Mg3GaBi2 (space group #12) was studied in r²SCAN+rVV10, where its shear modulus μ equals 12.1 GPa, its Young's modulus equals 33.3 GPa, its Poisson ratio equals 0.38, its crystal density equals 6.41 g/cm3, its bulk modulus −V(∂P/∂V) equals 44.7 GPa and its AU equals 3.1. AgTeSe3 (space group C2/m) was studied in r²SCAN+rVV10, where its shear modulus μ equals 9.4 GPa, its Young's modulus equals 25.2 GPa, its Poisson ratio equals 0.34, its crystal density equals 5.52 g/cm3, its bulk modulus −V(∂P/∂V) equals 22.2 GPa and its AU equals 3.5.